Simulation summary

| compound | system | functional | remark | net Ir growth per cycle (100 °C) [atoms/nm²] | net Ir growth per cycle (200 °C) [atoms/nm²] | net Ir growth per cycle (300 °C) [atoms/nm²] | net Ir growth per cycle (400 °C) [atoms/nm²] |
|---|---|---|---|---|---|---|---|
| iridium thermal ALD on the Ir(111) surface by alternating IrF₆ and H₂O pulses | doses: 10 Pa for 2 s then 100 Pa for 10 s, with 5 s purges | a mean-field microkinetic model on r2SCAN+rVV10//rev-vdW-DF2 (worse than guessing on published processes) | this model missed its lab check; no growth of Ir, with solid IrO2 favoured; that may be false, as this functional puts deposition too far uphill | 0.00 | 0.00 | 0.00 | 0.00 |